First-principles data

SiH<sub>3</sub>Cl* on Si-terminated tetragonal MoSi<sub>2</sub>(112) with F* preadsorbed at 14.5 nm⁻², surface cell area 1.24 nm² by rev-vdW-DF2 (remark: the surface itself rearranges; the layer has a lower arrangement that the search missed; may include a further rebuilding of the surface) → longest Si-H bond length within the adsorbate 1.50 Å, Si-Cl bond length within the adsorbate 2.06 Å